Calculated properties

Formula & Space group & Method & Result \\
\hline
Sm2US5 & Pnma & r2SCAN meta-GGA & elastic constant (C11) 116 GPa; elastic constant (C12) 54.4 GPa; elastic constant (C13) 50.7 GPa; elastic constant (C22) 156 GPa; elastic constant (C23) 48.8 GPa; elastic constant (C33) 133 GPa \\
Sr$_{2}$AuO$_{3}$ & Immm & r2SCAN meta-GGA & elastic constant (C44) 64.7 GPa; elastic constant (C55) 29.5 GPa; elastic constant (C66) 18.9 GPa \\